Calculated properties

orthorhombic AlPtScSi [Cmc21] by r2SCAN -> reflectance at a wavelength of 450 nm 51 %, reflectance at a wavelength of 550 nm 52 %, reflectance at a wavelength of 633 nm 52 %, reflectance at a wavelength of 650 nm 53 %
orthorhombic SnCaSb [Cmcm] by r2SCAN+rVV10 -> mean atomic volume 27.4 Å3/atom
trigonal VBiCsCl6 [P312] by r2SCAN+U+rVV10 -> modulus of the V atomic spin moment with SO coupling 2.50 μ_B, total spin mag. moment incl. SO coupling 2.99 μB per formula unit
triclinic OsAg2RbBr8 [P-1] by r2SCAN+rVV10 -> enthalpy of formation -0.57 eV/atom